DFT results

compound  symmetry  system  theory  remark  result
the gas-phase reaction TiCl3(OCH2CF3) → TiCl3 + OCH2CF3  -  -  a collision-limit estimate on ωB97M(2)//PBE0-D3(BJ)  not checked against measurements  maximum possible log10 k∞ at 200 °C, k∞ in s⁻¹ -24.8; maximum possible log10 k∞ at 300 °C, k∞ in s⁻¹ -17.2; maximum possible log10 k∞ at 400 °C, k∞ in s⁻¹ -11.8
(001) face of silicon (2×1 structure, rest of the surface covered with H)  -  band of the umbrella of SiH3 bonded to Si (one mode per cell) at the reacting site after the step Si2H6(g) → Si2H5* + H* (at the two atoms of one dimer (bare Si and bare Ge)), 2.4 nm² cell  rev-vdW-DF2  not checked against measurements; the product may have lower forms  infrared intensity I⊥ (per cell, field perpendicular to the surface plane) 3.0 km/mol
CH2CH(CH)O(a) → CH2CH(C)O(a) + H(a) on the Mo(321) facet  -  -  optB88-vdW//rev-vdW-DF2  the same calculation in rev-vdW-DF2 missed its lab check  ETS − EIS, with the adsorbed reactant as initial state 0.40 eV
reaction GaF3(g) → GaF2(g) + F(g)  -  -  CCSD(T)//ωB97X-D3(BJ)  not checked against measurements  BDE(0 K) 5.25 eV
hydroxylated α-Al2O3(0001) surface with 15.3 bridging OH groups per nm²  -  Cl atom (in Cl2Zr; bonded to Zr; accepting an H bond from O) of the adsorbed product of the step O-H* + O-ZrCl3* → (O)2ZrCl2* + HCl (earlier: ZrCl4 binds at O-H and loses Cl as HCl), coverage 0.73 per nm²  HSE06 ΔSCF on r2SCAN+rVV10 geometries  not checked against measurements; the product may have lower forms  chemical shift ΔEb of the chlorine 2p3/2 binding energy relative to chlorine bonded to zirconium in ZrCl4 vapour -3.33 eV
α-quartz SiO2  P3221  Br on O's site, charge +1, atom: Si with 3 O at 1.58 to 1.59 Å and 1 Br at 2.30 Å, 2.3 Å from the defect  r2SCAN meta-GGA  -  Si Bader charge q (ground state) 3.14 e; defect-induced change in the Bader charge on silicon -0.09 e
diamond (carbon)  -  Ge–vacancy complex (GeC–VC), net spin 2 μB at charge 0 and 1 μB at charge -1  HISS  this method missed its lab check  E(−1/0) - E_VBM 2.23 eV; E_CBM - E(−1/0) 3.79 eV
GaAs  F-43m  slip by 1/2[1-10] on (111), in the shuffle set, under 2% compressive biaxial strain in the plane  LDA on r2SCAN geometries  not checked against measurements  γ_usf, relaxed parallel as well as perpendicular to the slip plane 1041 mJ/m²
cobalt disilicide (CoSi2)  Fm-3m  Cu interstitial (Cu_i)  PBEsol + defect scattering theory  not checked against measurements  residual resistivity per atomic percent in the dilute limit 7.17 μΩ cm per at.%
molybdenum disilicide (MoSi2)  -  step running along the [3-31] direction on the (110) facet, C11b structure, unreconstructed, one layer high, from the vicinal (3 2 -3) surface with terraces 5.6 Å wide  DFT (PBEsol)  the same calculation in r2SCAN+rVV10 missed its lab check  E_step per period along the step 1219 meV; step formation energy β per unit length 155.9 meV/Å
the reaction SiH2* → SiH* + H* on Si-terminated NiSi2(111)  -  -  r2SCAN+rVV10//rev-vdW-DF2  the same calculation in rev-vdW-DF2 missed its lab check  ETS − EIS, with the adsorbed reactant as initial state 0.42 eV
Zn-V co-doped wurtzite AlN with 16.7% Zn and 8.33% V on the cation sites  -  stress-free, one quasi-random Al36Zn8V4N48 cell, single domain  DFT-LDA  the same calculation in r2SCAN+rVV10 missed its lab check; the gap is narrow, which makes responses unsure  piezoelectric coefficient d33 6.6 pm/V; piezoelectric coefficient d31 -2.7 pm/V; piezoelectric coefficient d15 -2.9 pm/V; d33,f with in-plane substrate clamping, along c 4.68 pm/V
SiF3⁺ + SH⁻ channel in the electron-impact ion-pair dissociation of gas-phase SiF3(SH)  -  -  r2SCAN-D4//ωB97X-D3(BJ)  not checked against measurements  thermodynamic threshold (T = 0 K) 11.01 eV
gas-phase reaction Hf(MeCp)2(CH3)2 + SiH3OH → Hf(OSiH3)(MeCp)2(CH3) + CH4  -  second reactant: a molecular model of a lone silanol, in its smallest model; surface modeled: silica  transition-state theory with Eckart tunneling on PBE0-D3(BJ)//ωB97X-D3(BJ)  not checked against measurements  log₁₀[k∞(100 °C)/(cm³ molec⁻¹ s⁻¹)] -17.3; log₁₀[k∞(200 °C)/(cm³ molec⁻¹ s⁻¹)] -17.1; log₁₀[k∞(300 °C)/(cm³ molec⁻¹ s⁻¹)] -16.9; log₁₀[k∞(400 °C)/(cm³ molec⁻¹ s⁻¹)] -16.8
Lu3Os  Pnma  r2SCAN structure, axes c < a < b  r2SCAN + Boltzmann transport with a constant mean free path  this method missed its lab check  effective carrier density derived from the magnitude of the averaged Hall coefficient at 295 K 0.849 ×10²² cm⁻³; ratio of Hall mobility to mean free path (in nm) at 295 K 2.19 cm² V⁻¹ s⁻¹
aqueous equilibrium [Ce(SO4)(H2O)7]⁺ + SO4²⁻ ⇌ [Ce(SO4)2(H2O)6]⁻ + H2O  -  ligand, in any protonation state: sulfate  LC-ωPBE-D3(BJ)/SMD//B3LYP-D4 with no outer waters  the same calculation in ωB97M-V/SMD missed its lab check; the method's mean absolute error on like measurements is 8.8 log units  lg K for complex formation at 25 °C 8.1